DFT results

amorphous SiO₂ with a surface OH density of 4.1 nm⁻², band of the N-C stretch of CH3 bonded to N (mixed with the C-C stretch of CH3 bonded to C; the 3rd highest in wavenumber of 3 such; 2 modes per cell) at the reacting site after the step O-H* + Hf(NEtMe)4 → O-Hf(NEtMe)3* + HNEtMe, cell area 1.5 nm²
functional: r²SCAN+rVV10
remark: one small patch, and a learned potential made the glass; the product may have lower forms
portion of the band attributable to the stated motion: 28 %